Computed values

Ni₇Sn [P6̄m2] by PBEsol+DMFT => largest long-lived d-shell local moment in the paramagnetic state 0.334 μB, largest instantaneous d-shell moment m_inst 1.047 μB